Crystal	Case	Method	Remark	Result
wz-AlN with a cation-site Sc concentration of 25%	(0001) film at -3% biaxial strain, one quasi-random Al36Sc12N48 cell, lowest unconstrained path found for polarization reversal in 48 formula units	DFT-LDA	not checked against measurements	switching barrier 88.0 meV per formula unit
polar Pca2₁ phase of HfO<sub>2</sub> with 6.25 cat.% Ni and compensating vacancies on 3.12% of O sites	stress-free, one quasi-random Hf30Ni2O62 cell	r2SCAN+rVV10	-	volume per cation site 33.04 Å³; mean polar displacement of the anions from their fluorite sites 0.247 Å; net spin moment of the cell (from a start with parallel spins) 4 μB